DFT results

PBE0-D3(BJ)//ωB97X-D3(BJ) predicts that the gas-phase ion-pair formation e⁻ + HfCpF3 → HfCpF2⁺ + F⁻ + e⁻ (remark: not checked against measurements) has a 0 K thermochemical threshold energy of 10.09 eV.
r2SCAN-D4//ωB97X-D3(BJ) predicts that the gas-phase ion-pair formation e⁻ + MoOS → MoS⁺ + O⁻ + e⁻ (remark: not checked against measurements) has a 0 K thermochemical threshold energy of 12.40 eV.
r2SCAN-D4//ωB97X-D3(BJ) gives the gas-phase ion-pair formation e⁻ + PHBr2 → PHBr⁺ + Br⁻ + e⁻ (remark: not checked against measurements) a 0 K thermochemical threshold energy of 8.43 eV.
ωB97M-V//ωB97X-D3(BJ) gives the gas-phase dissociative electron attachment e⁻ + IrCp(CO)(N2) → Ir(CO)(N2) + Cp⁻ (remark: not checked against measurements) a 0 K thermochemical threshold energy of 1.60 eV.
B2GP-PLYP-D3(BJ)//ωB97X-D3(BJ) predicts that the gas-phase dissociative ionization e⁻ + WCp2 → WCp⁺ + Cp + 2 e⁻ (remark: not checked against measurements; a ground state's spin is unsure) has a 0 K thermochemical threshold energy of 12.40 eV.
PBE0-D3(BJ)//ωB97X-D3(BJ) predicts that the gas-phase dissociative electron attachment e⁻ + MoCpMe(CO)3 → MoCp(CO)3⁻ + CH3 (remark: not checked against measurements) has a 0 K thermochemical threshold energy of -0.63 eV.
ωB97M-V//ωB97X-D3(BJ) predicts that the gas-phase dissociative electron attachment e⁻ + SiCl3(NEt2) → SiCl2(NEt2) + Cl⁻ (remark: not checked against measurements) has a 0 K thermochemical threshold energy of 1.24 eV.
B2GP-PLYP-D3(BJ)//ωB97X-D3(BJ) predicts that the gas-phase dissociative ionization e⁻ + MeOH → OCH3 + H⁺ + 2 e⁻ (parent molecule: methanol) (remark: this method's mean absolute error is over its lab check's limit) has a 0 K thermochemical threshold energy of 17.90 eV.
B2GP-PLYP-D3(BJ)//ωB97X-D3(BJ) gives the gas-phase ion-pair formation e⁻ + SiCl3(Me-amd) → SiCl3⁻ + Me-amd⁺ (rearranged) + e⁻ (Me-amd: N,N'-dimethylacetamidinato) (remark: not checked against measurements) a 0 K thermochemical threshold energy of 9.69 eV.
B2GP-PLYP-D3(BJ)//ωB97X-D3(BJ) gives Cl⁻ formation from gaseous ZrCl₂(NH₂) by electron-induced ion-pair dissociation, leaving ZrCl(NH₂)⁺ (remark: not checked against measurements) a 0 K thermochemical threshold energy of 8.50 eV.
B2GP-PLYP-D3(BJ)//ωB97X-D3(BJ) gives the gas-phase dissociative electron attachment e⁻ + CoMe → Co + CH3⁻ (remark: not checked against measurements; the double hybrid and the other functionals disagree; spin-contaminated; an electronic state is unsure) a 0 K thermochemical threshold energy of 1.80 eV.
r2SCAN-D4//ωB97X-D3(BJ) gives the gas-phase DEA channel Ir(SiH₃)(CO)₃ + e⁻ → Ir(CO)₃⁻ + SiH₃ (remark: not checked against measurements) a 0 K thermochemical threshold energy of 0.23 eV.